First-principles data

| formula | case | method | remark | total spin magnetization in charge state 0 [Bohr magnetons] | d_min of the H atom (bond to N, q = 0) [angstrom] | net atomic charge on the H atom from IAO population analysis, charge state 0 [e] | highest Hirshfeld atomic spin density, on Ga, q = 0 [Bohr magnetons] |
|---|---|---|---|---|---|---|---|
| interstitial H near the interface of Si3N4 on the polar faces of Al0.25Ga0.75N | 5.8 Å into the Al0.25Ga0.75N from interface 2, the N face, (000-1), of Al0.25Ga0.75N against Si3N4, bonded to 1 N at charge +1, bonded to 3 Al at charge -1 | hybrid DFT (HSE06) | one site in one model; the H stays a proton, with its electrons on the stack's own atoms | 1 | 1.049 | 0.21 | 0.32 |